Calculated properties

- DyNi4Cd (F-43m): r2SCAN local magnetic moment on Dy excluding 4f moments -0.04 μ_B, local magnetic moment on Ni excluding 4f moments 0.21 μ_B